{"compound": "Al2CuRh", "space_group": "Fm-3m", "method": "SCAN", "remark": "doubtful: it includes the strain energy of another functional's geometry", "E_f [eV/atom]": -0.79}
{"compound": "MgNi3O4", "space_group": "R-3m", "method": "PBEsol", "E_f [eV/atom]": -1.25}
{"compound": "Ge2O8SiZr", "space_group": "P2/m", "method": "r²SCAN", "E_f [eV/atom]": -2.39}
{"compound": "GaIn3", "space_group": "Cmmm", "method": "PBEsol", "E_f [eV/atom]": 0.03}
{"compound": "Hf4S7Se", "space_group": "R3m", "method": "PBE", "E_f [eV/atom]": -1.53}
{"compound": "FeLu2RuSi2", "space_group": "P-4m2", "method": "LDA", "remark": "doubtful: it includes the strain energy of another functional's geometry", "E_f [eV/atom]": -0.75}
{"compound": "Mg3S2Te", "space_group": "P3m1", "method": "PET-OMAD-S (machine-learned potential)", "E_f [eV/atom]": -1.17}
{"compound": "C4Hf3W", "space_group": "Pm-3m", "method": "MACE-MPA-0 (machine-learned potential)", "E_f [eV/atom]": -0.72}
{"compound": "Hf2KLaO6", "space_group": "Amm2", "method": "PBEsol", "E_f [eV/atom]": -3.40}
{"compound": "Al2H8KTl", "space_group": "Cmmm", "method": "PBEsol", "E_f [eV/atom]": -0.04}
{"compound": "BiSb3Se3Te3", "space_group": "R3m", "method": "LDA", "remark": "doubtful: it includes the strain energy of another functional's geometry", "E_f [eV/atom]": -0.21}
{"compound": "EuIn6Ni7", "space_group": "Ibam", "method": "PBE+U", "E_f [eV/atom]": -0.20}
{"compound": "NiCu3Al4", "space_group": "P4/mmm", "method": "LDA", "remark": "doubtful: it includes the strain energy of another functional's geometry", "E_f [eV/atom]": -0.32}
{"compound": "Na2Zn2CS", "space_group": "P4mm", "method": "PBE", "remark": "doubtful: it includes the strain energy of another functional's geometry", "E_f [eV/atom]": -0.06}
{"compound": "PbTe2Zn", "space_group": "R-3m", "method": "PBEsol", "E_f [eV/atom]": -0.22}
{"compound": "As4O8Zr7", "space_group": "P-1", "method": "SevenNet-l3i5 (machine-learned potential)", "remark": "doubtful: it relaxed to a cell whose proportions differ from the given one's by over 8%", "E_f [eV/atom]": -2.20}
{"compound": "Cd2SeTe", "space_group": "P3m1", "method": "rSCAN", "remark": "doubtful: it includes the strain energy of another functional's geometry", "E_f [eV/atom]": -0.63}
{"compound": "AgBrFNa", "space_group": "R3m", "method": "PET-MAD-S 1.6 (machine-learned potential)", "E_f [eV/atom]": -1.57}
{"compound": "Cs2TiCl6", "space_group": "Fm-3m", "method": "PBEsol", "E_f [eV/atom]": -1.92, "experiment": "formation enthalpy -1797 kJ/mol"}
{"compound": "KLaRu2Se6", "space_group": "P4/mmm", "method": "WC", "remark": "doubtful: it includes the strain energy of another functional's geometry", "E_f [eV/atom]": -0.60}
{"compound": "CaF4Pb", "space_group": "P4/mmm", "method": "PBE", "E_f [eV/atom]": -3.14}
{"compound": "Al7Si", "space_group": "P4/mmm", "method": "PET-OMAD-S (machine-learned potential)", "E_f [eV/atom]": 0.04}
{"compound": "Ba2CrHfO6", "space_group": "I4/mmm", "method": "PBE+U", "E_f [eV/atom]": -3.18}
{"compound": "Al2LaLuO6", "space_group": "I-42m", "method": "PBE+D3(BJ)", "remark": "doubtful: it includes the strain energy of another functional's geometry", "E_f [eV/atom]": -3.36}
{"compound": "Ta2Te3Se", "space_group": "P3m1", "method": "SCAN", "remark": "doubtful: it includes the strain energy of another functional's geometry", "E_f [eV/atom]": -0.42}
{"compound": "MnGe3SSe3", "space_group": "R3m", "method": "r²SCAN", "remark": "doubtful: it includes the strain energy of another functional's geometry", "E_f [eV/atom]": -0.32}
{"compound": "Li2NbO6Ta", "space_group": "R-3", "method": "PW91", "remark": "doubtful: it includes the strain energy of another functional's geometry", "E_f [eV/atom]": -2.74}
{"compound": "GaNi12Ti3", "space_group": "P-6m2", "method": "PBE", "E_f [eV/atom]": -0.43}
{"compound": "Si4Ti3V", "space_group": "Pmmm", "method": "PBE", "E_f [eV/atom]": -0.45}
{"compound": "AsCu4P3Sn4", "space_group": "P-43m", "method": "PBE", "E_f [eV/atom]": 0.29}
{"compound": "CaSrTi2O6", "space_group": "P4mm", "method": "MACE-MPA-0 (machine-learned potential)", "E_f [eV/atom]": -3.27}
{"compound": "zirconium disulfide", "space_group": "Fd-3m", "method": "TPSS", "remark": "doubtful: it includes the strain energy of another functional's geometry", "E_f [eV/atom]": -1.58, "experiment": "ZrS2 (α, P-3m1): formation enthalpy -577.39 kJ/mol (298 K)"}